Calculated properties

Calculations on monoclinic Cs4ZnHgCl8 in Pm, no. 6 with PET-OMat-S (machine-learned potential) yield a formation energy from the elements of -1.73 eV atom⁻¹.
Calculations on the (11-20) surface of WC-type MoN in P-6m2 (8.6 Å film) with r²SCAN yield a mean density of states in a window of roughly ±0.2 eV centred on EF of 0.532 states/eV per atom.
With HSE06, we obtain for a sheet of GeBi2Te4 in R-3m (2 layers) an IP of 5.24 eV.
Calculations on trigonal VSeTe in P-3m1, no. 164 with PBE+D3(BJ) yield a magnetization M of 0.30 μB per atom.
With LDA, we obtain for a two-dimensional crystal of monoclinic AlVTe4 in P2/m, no. 10 (2-layer stack) (remark: doubtful) a magnetization M of 0.12 μB per atom.
With PBEsol, we obtain for tetragonal Zr2N(001) surface in P4_2/mnm, no. 136 (d_slab = 4.9 Å) a mean density of states in a window of roughly ±0.2 eV centred on EF of 0.980 states/eV per atom.
With PBE, we obtain for hexagonal Sc2TaNbN4(11-20) surface in P-6m2, no. 187 (d_slab = 7.7 Å) a mean NN distance of 2.103 angstrom, a distance between the top and bottom atomic planes of the slab of 6.166 angstrom and a closest atom–atom distance of 1.966 angstrom.
With optB88-vdW, we obtain for a two-dimensional crystal of monoclinic ZrSnN2Cl2 in C2/m, no. 12 (1 layer thick) an electron affinity of 6.17 eV.
With PBEsol, we obtain for tetragonal CdZnTe2(110) surface in I-42d, no. 122 (d_slab = 11.1 Å) a computed band gap of 1.50 eV.
With HSE06, we obtain for trigonal HgCd2S2Se(11-20) surface in P3m1, no. 156 (d_slab = 8.4 Å) a computed smallest valence-to-conduction band gap at the same k-point of 2.125 eV.
With PBEsol, we obtain for TaWC in P3m1 a unit-cell parameter a of 3.075 angstrom, a lattice parameter c of 4.743 angstrom, a density of 16.11 g/cm3, a mean NN distance of 2.135 angstrom and a closest atom–atom distance of 2.120 angstrom.
Calculations on trigonal Cd2SeTe(11-20) surface in P3m1, no. 156 (d_slab = 4.4 Å) with PBE yield an electron affinity of 3.09 eV.